Compound & Space group & Case & Method & Remark & Result \\
\hline
ordered ZnSe0.25S0.75 & P-43m, cubic & - & r2SCAN+rVV10 & - & K_0 78 GPa \\
(10-12) intermetallic RaPt2 surface & P6/mmm, hexagonal & - & r2SCAN+rVV10 & - & surface formation energy 1.20 J/m² \\
(010) ordered Sr0.5Ca0.5BeO2 surface & Pc, monoclinic & - & r2SCAN+rVV10 & - & surface formation energy 1.14 J/m² \\
SrB6C15N3 & P-6 & - & DFT-r2SCAN & - & volume 13.0 Å3/atom \\
YIF2 & P-3m1 & - & r2SCAN+rVV10 & - & ΔE_f -3.44 eV per atom \\
magnesium palladium hafnium bromide (Mg6Pd5HfBr36) & C2, monoclinic & (11-2) slab & DFT-r2SCAN & may be polar & surface formation energy 0.16 J/m² \\
actinium silver sulfide (Ac6AgS5) & P4/mmm, tetragonal & - & r2SCAN+rVV10 & - & magnetization M 0.00 Bohr magnetons per atom \\
ordered SrTe0.4S0.6 & P-3m1, trigonal & - & r2SCAN+rVV10 & - & mass density 4.23 g/cm^3; ΔE vs. competing phases 56 meV/atom; cohesion energy 4.65 eV per atom \\
(101) MnP-type tungsten phosphide surface & Pnma, orthorhombic & - & DFT-r2SCAN & - & surface formation energy 1.53 J/m² \\
molybdenum beryllium boride (Mo4Be3B5) & P63/mmc, hexagonal & - & DFT (LDA) & - & mass density 7.30 g/cm^3; ΔE vs. competing phases 31 meV/atom; DOS(E_F) 0.29 per eV per atom \\
SnPbTa6Zr3C7 & P3m1, trigonal & - & DFT-r2SCAN & - & ΔE_f -0.68 eV per atom \\
Cd4Hg6GdLiTe4Se8 & P1, triclinic & - & r2SCAN+rVV10 & - & mass density 6.67 g/cm^3; ΔE vs. competing phases 103 meV/atom; cohesion energy 2.51 eV per atom \\
tungsten arsenide (W9As) & P4/nmm, tetragonal & - & DFT-r2SCAN & - & volume 16.4 Å3/atom \\
ZrTiFeNiSb2 & P21/m & - & r2SCAN+rVV10 & - & volume 17.4 Å3/atom \\
bismuth selenide (Bi2Se3) & P63mc, hexagonal & - & r2SCAN+rVV10 & - & magnetization M 0.00 Bohr magnetons per atom \\
celestine (SrSO4) & Pnma & carriers: electrons & DFT-HSE06 & - & minimum direct CB1–CB2 splitting near the CBM (HSE06, up to 5 eV) 0.98 eV \\